Simulation summary

Task: estimate the DFT-PBEsol result for BaPb2F6 (space group Immm).
Answer: softest optical mode frequency at q = 0 (negative if unstable) 45.21 cm-1, mean clamped-ion dielectric constant 3.048 and mean long-wavelength refractive index 1.746